optB88-vdW//rev-vdW-DF2 run on C2H4 on O-precovered Mo(110) (8.0 O/nm²), slab area 1.12 × 10⁻¹⁴ cm² per cell (remark: the same calculation in rev-vdW-DF2 missed its lab check on clean surfaces) finished: adsorption energy E_ads (negative = bound) = -1.16 eV, E_ads − E_ads(clean surface), positive if weaker = 0.50 eV
PBE0-D3(BJ) run on gas-phase reaction Si(NHEt)(OMe)3 → SiH(OMe)3 + HN=CHMe (remark: not checked against measurements) finished: one-step enthalpic barrier at 298 K = 307.0 kJ/mol, molar entropy of activation for one step at 298 K and 1 bar = -17 J/(mol K)
CCSD(T)//ωB97X-D3(BJ) run on gas-phase dissociative ionization e⁻ + BH3(NCMe) → BH3 + MeCN⁺ + 2 e⁻, NCMe: acetonitrile (remark: not checked against measurements) finished: thermodynamic energy threshold E_thr at 0 K = 12.93 eV
r²SCAN molecular dynamics run on MgO (magnesium oxide) [Fm-3m, cubic], O knock-on, [-0.24 -0.73 1] knock-on in a 184-atom cell at 0 K, 6-fold coordinated by Mg, launched 37° from the vector to a bonded neighbour, initial line of flight passing 0.7 Å from the O atom 2.9 Å ahead (remark: this method missed its lab check in oxides) finished: E_d (any lasting lattice damage) = 23.7 eV
DFT (r2SCAN) run on amorphous In-Ga-Zn oxide (In:Ga:Zn = 1:3:6), Ga atom (bonded to 4 O; to 5 O without the defect; 3.79 Å from the defect) at an O vacancy (charge +2; the missing O was bonded to 1 Ga and 2 Zn; nearest metals Ga at 1.8 Å, Zn at 2.6 Å, Zn at 3.0 Å, Zn at 3.3 Å and Zn at 3.5 Å) (remark: such values missed their lab check; a learned potential made the glass; includes a lasting rearrangement of the glass) finished: ⁷¹Ga C_Q = 17.2 MHz, quadrupolar asymmetry parameter η_Q = 0.80
r²SCAN on HSE06 geometries run on α-quartz silica, substitutional magnesium impurity at the silicon site complexed with a substitutional arsenic impurity at the silicon site, charge 0, spin 1/2, about C1 symmetry, nucleus: O with 1 Si at 1.61 Å and 1 Mg at 1.90 Å, with the most spin (remark: HSE06, which gave the structure, may spread the hole too far) finished: ¹⁷O quadrupolar coupling constant C_Q = -8.39 MHz, N↑ − N↓ in the atom's Voronoi cell = 0.526 electrons
harmonic transition-state theory on RPBE//rev-vdW-DF2 run on dissociation of adsorbed cyclo[CH(SiH3)CHCHCHCH] into adsorbed Cp and adsorbed SiH3 on Si-terminated C54-TiSi2(111) (remark: the surface itself rearranges) finished: log10 of the reverse reaction rate per site in s⁻¹ at unit coverages and 300 °C = 5.5
DFT (r2SCAN) run on monoclinic hafnium oxide [P21/c, monoclinic], substitutional nitrogen impurity at the oxygen site, energetically preferred configuration in each charge state (remark: not checked against measurements) finished: V_rel (q = -1, E_F = VBM) = 3.2 Å3, trace of the relaxation volume tensor for q = -1, E_F at the CBM = 2.4 Å3, change in formation energy per unit tensile biaxial strain in the (001) plane for charge state -1 with the Fermi level at the valence band maximum = -55 meV/%, formation energy strain slope, uniaxial tension ∥ [100], q = -1, E_F − E_VBM = 0 = -59 meV/%
r²SCAN+rVV10 run on atomic S adsorbed on hydroxylated anatase TiO2(001), with 4.7 terminal OH per nm², coverage of 0.78 nm⁻² (remark: not checked against measurements; the real surface's reconstruction is left out) finished: adsorption energy (negative if bound) = -1.54 eV
r²SCAN with semicore states run on a-InGaZnO4 (low density, 5.24 g/cc), In atom (bonded to 4 O at 2.02 to 2.15 Å), quenched sample no. 7, free of defects (remark: such values missed their lab check, which had only other elements; a learned potential made the glass) finished: ¹¹⁵In quadrupolar coupling constant C_Q = 236 MHz
DFT (PBEsol) run on Ge-doped polar orthorhombic Hf0.5Zr0.5O2 (Pca2₁) with Ge on 6.25% of cation sites, (111) epitaxial film, +1% biaxial strain, alloy modeled by one Hf15Zr15Ge2O64 SQS (remark: not checked against measurements) finished: unit-cell parameter a = 5.298 angstrom, unit-cell edge b = 5.025 angstrom, unit-cell edge c = 5.052 angstrom
rev-vdW-DF2 run on Cp adsorbed on Si-terminated NbSi2(10-12) finished: net QTAIM charge on the adsorbate = -0.65 e, ΔΦ upon adsorption (1 adsorbate per 1.53 nm²) = -0.43 eV, highest harmonic vibrational frequency of the adsorbate = 3132 1/cm
rev-vdW-DF2 run on the reaction H2O* + O* → 2 OH* on Al-terminated Al3Ti(110) finished: breaking O-H bond distance at the TS = 1.32 angstrom, transition-state H–O distance for the bond being formed = 1.17 angstrom, magnitude of the imaginary frequency at the transition state in the rigid-slab approximation = 635 1/cm, q_Bader(ads) at the TS = -1.79 e, ZPVE correction to the forward barrier height = -0.11 eV
PBEsol on HSE06 geometries run on monoclinic ZrO2 [P21/c], N on O's site, charge +2, spin 1/2, on the O site with 3 Zr at a mean 2.09 Å, about C1 symmetry, nucleus: Zr with 7 O at 2.03 to 2.29 Å, 3.12 Å from the atom with the most spin (remark: the isotropic part lacks core polarization) finished: axial hyperfine parameter b of ⁹¹Zr (defined by A∥ = a + 2b) = -3.59 MHz
transition-state theory on r²SCAN+rVV10 run on clean (111) surface of copper, reaction [C4H9S]* + Hf(MeCp)2Me(OMe) → Me* + [C4H9S]Hf(MeCp)2(OMe)* (Hf(MeCp)2Me(OMe) = methoxo(methyl)bis(methylcyclopentadienyl)hafnium) at a full inhibitor layer of butanethiol (bound by BuSH → C4H9S* + ½ H2; 6.1 per nm²), 1.48 nm² supercell, gas pressure 10 Pa (remark: not checked against measurements; a higher saddle may lie on the way; an inhibitor lifts off the surface, over an unknown barrier; from a constrained structure, not a true saddle; includes a rearrangement of the surface; the top may be a constrained point on the way into the layer; with estimated vibrations) finished: Arrhenius activation energy referenced to the adsorbed state at 250 °C = 2.45 eV, base-10 logarithm of the Arrhenius A factor for reaction from the adsorbed precursor state in s⁻¹ at 250 °C = 11.6, log k (base 10, k in s⁻¹) for the surface reaction from the adsorbed state at 250 °C = -12.0, log10(r_fwd / s⁻¹) per site at 250 °C, reverse reaction neglected = -22.6
r²SCAN+rVV10 run on monolayer MoS2, with one top S in 16 missing, etch step F2(g) → F (on 1 S) + F (on 3 Mo) (F2 breaking its F-F bond), simulation box with 1.40 nm² in-plane area finished: zero-point vibrational energy (ZPVE) contribution to the reaction energy from isolated reactants to product = 0.03 eV
HISS run on diamond cubic silicon, yttrium on a lattice site, net magnetization 1 μB (q = 0), 0 μB (q = -1) (remark: other motions may carry the capture; such barriers missed their lab check, and real ones can be far lower) finished: nonradiative electron capture barrier in the Marcus approximation, charge state 0 before capture = 0.63 eV
transition-state theory on HSE06-D3(BJ)//r²SCAN+rVV10 run on a-MoO3 with 4.1 OH/nm² (Mo native oxide model), HfCl4 adsorbed on a full inhibitor layer of aniline (bound by aniline + OH* → C6H6N* + H2O; 2.7 per nm²), 1.46 nm² supercell, gas pressure 10 Pa (remark: not checked against measurements; one patch of a glass that a learned potential made; with estimated vibrations) finished: log₁₀ of the equilibrium fractional surface coverage of the undissociated molecule at 250 °C, reactions excluded = -0.7
DFT (r2SCAN) run on niobium at the coincidence-lattice interface of molybdenum (110) with the (0001) face of β-phase Si3N4, most stable site, solute coverage 1 atom per 1.05 nm², 15:2 coincidence cell, 19.5° rotation, Si3N4 strained 3.6% and 1.5% (remark: an idealized interface, with no sites tried inside the Si3N4) finished: solute-to-nearest-N distance for the Nb solute = 2.14 angstrom, solute-to-nearest-Mo distance for the Nb solute = 2.75 angstrom, Bader charge of the Nb solute = 1.04 e, Hirshfeld-projected local moment on the Nb impurity atom = 0.00 μB, atomic volume of the Nb solute (Voronoi) = 16.2 Å3
DLPNO-CCSD(T)/CBS//B3LYP-D4 plus ωB97M-V/SMD solvation run on acidic Si–C hydrolysis (cluster: Si(OSiH3)(OH)2-CH3, model for: low-k SiCOH, etchant: aq. H3O⁺), extra explicit H2O: 3, etchant: 1 mol/L, mechanism: dissociative (remark: this method missed its lab check; probably too high, as the hydronium must stay beside the bond) finished: ΔG_RC relative to isolated reactants (T = 25 °C) = 33.4 kJ/mol, Gibbs energy of the first transition state relative to the separated reactants (Si-C breaks and H transfer, 25 °C) = 185.1 kJ/mol, intermediate-state free energy ΔG measured from the separate reactants at 25 °C (bond ruptured, nothing bound in its place) = 162.7 kJ/mol, relative free energy of the product complex (PC) at 25 °C, with the sum of the isolated reactants set to zero = -42.9 kJ/mol
optB88-vdW//rev-vdW-DF2 run on CH3N(C)CH2 adsorbed on Ir(111) (remark: the same calculation in rev-vdW-DF2 missed its lab check) finished: formation energy relative to CH4(g), NH3(g) and H2(g) = 2.68 eV
ωB97X-D3(BJ) run on gaseous CHBr3⁻, doublet, anion of: tribromomethane finished: R_C–H = 1.080 angstrom, shortest distance from the central carbon atom to a ligand bromine atom = 1.902 angstrom, max. central atom-ligand distance d(C-Br) = 2.712 angstrom, smallest angle between two C–Br bonds at the same C atom = 114 deg, largest angle subtended at C by two Br atoms = 115 deg, θ_min(Br–C–H) = 90 deg
transition-state theory on r²SCAN+rVV10 run on Si0.5Ge0.5(100)-(2×1), with one Cl on each dimer atom, etch step (*Ge)2SiCl2 + HCl(g) → (*Ge)SiCl3 + *GeH (HCl breaking the Si-Ge back bond; once the site has reacted with 1 Cl2), at the Si that starts bonded to Cl at 2.03, Cl at 2.09, Ge at 2.37 and Ge at 2.43 Å, whose 2.37 Å bond breaks, 1.22 nm² cell (remark: this method missed its lab check on barriers; a lower path may exist; includes the strain of a crowded layer; one random arrangement of the alloy; other bonds change too) finished: log10 of the reaction rate per free site in s⁻¹ from the gas phase at 1 Torr and 25 °C = -21.8, log10 of the reaction rate per free site in s⁻¹ from the gas phase at 1 Torr and 250 °C = -11.5, log10 of the reaction rate per free site in s⁻¹ from the gas phase at 1 Torr and 600 °C = -5.9, log10 of the rate constant in s⁻¹ for passage from the adsorbed state through the TS at 25 °C = -15.7, log10 of the rate constant in s⁻¹ for passage from the adsorbed state through the TS at 250 °C = -4.3
r²SCAN-D4/SMD//B3LYP-D4 with no outer waters run on complexation reaction [Cu(H2O)4]⁺ + C5H7NO4²⁻ → [Cu(C5H7NO4)(H2O)]⁻ + 3 H2O in water, ligand, in any protonation state: L-glutamate (remark: the same calculation in ωB97M-V/SMD missed its lab check; the method's mean absolute error on like measurements is 8.8 log units) finished: log10 K_assoc at T = 25 °C = 15.9
r²SCAN with spin–orbit coupling + a Boltzmann size-effect model run on Ca2MgPd2 [Immm, orthorhombic], single-crystalline, specularity parameter p = 0, average over crystal orientations (remark: not checked against measurements; its bulk resistivity comes from a calculation that missed its lab check) finished: ρ_film (5 nm, 295 K) = 21.0 micro-ohm cm, ρ_film (10 nm, 295 K) = 14.7 micro-ohm cm, ρ_film (20 nm, 295 K) = 11.1 micro-ohm cm, ρ_film (50 nm, 295 K) = 8.79 micro-ohm cm
DFT (r2SCAN) run on interstitial N at the coincidence interface of RuAl(110) with N-terminated TiN(111), one solute atom per 1.64 nm², matched at 13:21 surface cells, rotated by 11.3°, TiN strained by 1.7% and -1.2% (remark: this method missed its lab check; an idealized interface, with no sites tried inside the TiN; the host has moments that may be an artifact) finished: Rice-Wang change in work of separation per solute atom, solute on the RuAl fracture surface (negative if embrittling) = -1.16 eV, areal change in work of separation caused by the solute (negative if embrittling), solute on the RuAl fracture surface = -0.11 J/m2
ωB97M-V//ωB97X-D3(BJ) run on cleavage of free SiF2(SH)⁺ into SiF(SH) and F with the charge retained on the F fragment (remark: not checked against measurements) finished: fragmentation energy at 0 K = 14.09 eV
rev-vdW-DF2 run on SiCl3CH3 adsorbed on Si-terminated HfSi(210) (axes b < c < a) (remark: this method missed its lab check) finished: adsorption energy E_ads (negative = bound) = -0.71 eV, E_f (vs. CH4(g), SiH4(g), HCl(g), H2(g)) = -3.09 eV
hybrid DFT (HSE06) run on hydrogen interstitial near the interface between orthorhombic HfO2(100) and amorphous SiO2, distance to interface 2 = 0.8 Å, in a-SiO2, CN(O) = 1 at q = +1, CN(Hf) = 2 at q = -1 (remark: one site in one model; the H stays a proton, with its electrons on the stack's own atoms) finished: total spin moment in charge state 0 = 1 μB, nearest-neighbor distance of the H atom, to O, charge state 0 = 1.042 angstrom, IAO atomic charge of H for the defect in charge state 0 = 0.28 e, largest Hirshfeld-projected spin on any one atom, an Hf atom, charge state 0 = 0.45 μB
scalar-relativistic r²SCAN run on neutral Kr atom interacting with a neutral Cs atom in vacuum, most stable electronic state found within the spin-unrestricted approach finished: ⟨S²⟩ value at R = 0.3 Å = 0.76, ⟨S²⟩ value at R = 0.35 Å = 0.75, ⟨S²⟩ value at R = 0.4 Å = 0.76, ⟨S²⟩ value at R = 0.45 Å = 0.75, ⟨S²⟩ value at R = 0.5 Å = 0.75, ⟨S²⟩ value at R = 0.6 Å = 8.78
rev-vdW-DF2//r²SCAN+rVV10 run on bare W(110), reaction HfCp2Cl2 → Hf(C5H5)2Cl* + Cl* (HfCp2Cl2 = dichlorobis(cyclopentadienyl)hafnium) at a full inhibitor layer of acetylacetone (enol) (bound by Hacac → C5H7O2* + ½ H2; 2.7 per nm²), 1.48 nm² cell (remark: not checked against measurements; other bonds change too; the inhibitors move aside, over an unknown barrier) finished: ΔE_TS (vs. separated reactants) = 0.21 eV, transition-state energy relative to the adsorbed state = 0.66 eV
PBEsol ΔSCF on r²SCAN geometries run on alpha-alumina, substitutional nitrogen impurity at the oxygen site complexed with a substitutional chlorine impurity at the oxygen site, charge +2, atom: Al with 3 O at 1.73 to 1.77 Å, 1 N at 2.11 Å and 1 Cl at 2.14 Å, 2.1 Å from the defect (remark: such values missed their lab check, which had only other elements) finished: Al 2p binding energy shift with respect to the pristine bulk = 1.00 eV